Calculated properties

With DFT-PBE, we obtain for a scandium-on-zirconium substitution (Sc$_{Zr}$) (site 2 of 3) in rhombohedral HfZr$_{3}$CN$_{3}$ (space group R3m) (1/12 substitution) a substitution energy of -0.1 eV.
Calculations on a tungsten-on-vanadium substitution (W$_{V}$) in hexagonal SbVSe$_{4}$ (space group P$\bar{6}$m2) (1/4 substitution) with PBE+D3(BJ) yield a density of states within about 0.4 eV of the Fermi level of 0.525 states/eV per atom, a spin polarisation near the Fermi level of -13.80 %, a net spin moment of the cell of 2.241 μB and a largest spin moment on one atom of 0.709 μB.
Calculations on a neutral vacancy on the palladium sublattice (V$_{Pd}$) in rhombohedral LaPdCu$_{4}$ (space group R3m) (calculated in a cell of 24 atoms) with DFT-PBE (remark: doubtful) yield a density of states within about 0.4 eV of the Fermi level of 0.447 states/eV per atom.
With r2SCAN+rVV10, we obtain for cubic Al$_{3}$Ni(111) (space group Pm$\bar{3}$m) (6.7 Å thick film) a density of states within about 0.2 eV of the Fermi level of 0.436 states/eV per atom.
With SevenNet-0 (machine-learned potential), we obtain for trigonal AuCuSn$_{2}$ (space group P$\bar{3}$m1) (remark: without LO-TO splitting) a highest zone-center phonon frequency of 168 cm⁻¹.
With GW (G0W0 from PBEsol), we obtain for orthorhombic In$_{2}$Ga$_{2}$P$_{3}$As (space group Amm2) a calculated band gap of 1.2 eV.
With SevenNet-0 (machine-learned potential), we obtain for a neutral vacancy on the sulfur sublattice (V$_{S}$) in rhombohedral B$_{2}$CS (space group R3m) (28-atom supercell, referenced to the pure elements) a formation energy of 1.8 eV.
Calculations on monoclinic Co$_{4}$NiCu (space group Cm) with DFT-PBE yield a mean distance from Co to its 12 nearest neighbours of 2.492 Å and a mean distance from Ni to its 12 nearest neighbours of 2.512 Å.
Calculations on rhombohedral GaBP$_{2}$(11$\bar{2}$0) (space group R3m) (7.0 Å thick film) with HSE06@PBE yield an ionization potential of 5.8 eV.
With PET-OMAD-S (machine-learned potential), we obtain for cubic ordered Si$_{0.5}$Sn$_{0.375}$Ge$_{0.125}$ (space group Pm$\bar{3}$m) a volume of 21 Å³ per atom.
With DFT-PBE, we obtain for the (100) surface of Co2NiSi6 (space group I4/mmm) (7.6 Å film) a surface energy of 1.6 J/m².
Calculations on an iron-on-molybdenum substitution (Fe$_{Mo}$) in a sheet of molybdenum disulfide (MoS$_{2}$) (14.3% Fe-doped) with DFT (LDA) (remark: doubtful) yield a net spin moment of the cell of 0.221 μB and a largest spin moment on one atom of 0.156 μB.
Calculations on the (010) surface of Mg2ZnSi3N6 (space group Cm) (9.2 Å film) with HSE06@PBE yield an electron affinity of 3.0 eV.
With MEAM (force field), we obtain for the (10-10) surface of PdNi (space group P-3m1) (4.6 Å film) a surface energy of 1.3 J/m².
With DFT-PBEsol, we obtain for a film, in (101) orientation, of Th$_{2}$Cu (thickness ≈ 9 Å) a density of states within about 0.2 eV of the Fermi level of 1.359 states/eV per atom.
Calculations on a neutral vacancy on the beryllium sublattice (V$_{Be}$) in cubic Be$_{4}$CuCd (space group F$\bar{4}$3m) (24-atom supercell, referenced to the pure elements) with DFT-PBE yield a formation energy of 0.5 eV.
Calculations on orthorhombic Sc$_{2}$InN$_{3}$(010) (space group Immm) (9.1 Å thick film) with DFT-PBE yield an electron affinity of 2.7 eV.
Calculations on a neutral vacancy on the gallium sublattice (V$_{Ga}$) (site 5 of 8) in trigonal ordered GaTe$_{0.5}$Se$_{0.5}$ (space group P3m1) (calculated in a cell of 48 atoms) with PBE+D3(BJ) yield a mean outward shift of the defect site's first shell of neighbours of -0.666 Å and a largest shift of a host atom of 2.176 Å.
Calculations on a nanosheet of SnPtSe$_{4}$ with DFT-PBEsol yield an electron affinity of 4.7 eV.
Calculations on monoclinic ordered HfS$_{1.25}$Se$_{0.75}$ (space group Cm) with r2SCAN+D3(BJ) yield a lattice constant a of 13.55 Å, a lattice constant b of 3.668 Å, a lattice constant c of 12.69 Å, a density of 6.572 g/cm³, a mean distance to the nearest neighbour of 2.557 Å and a β of the conventional cell of 117.1 °.
Calculations on orthorhombic CaHfPt$_{2}$(010) (space group Amm2) (6.8 Å thick film) with DFT (LDA) yield a mean distance to the nearest neighbour of 2.661 Å, a distance between the film's outermost nuclei of 5.720 Å and a shortest distance between two atoms of 2.561 Å.
With DFT-PBEsol, we obtain for a film, in (100) orientation, of TiIrO$_{4}$ (t$_{film}$ ≈ 10 Å, surface ∥ parent {110}_tet, S replacing the outermost O) a work function of 6.2 eV.
With PBE+D3(BJ), we obtain for a sheet of Hg3B2O6 (space group R-3c) (2 layers) an electron affinity of 3.6 eV.
With PBE+D3(BJ), we obtain for a nanosheet of trigonal vanadium disulfide (VS$_{2}$) (space group P$\bar{3}$m1) (1 monolayer) a density of states within about 0.2 eV of the Fermi level of 0.783 states/eV per atom.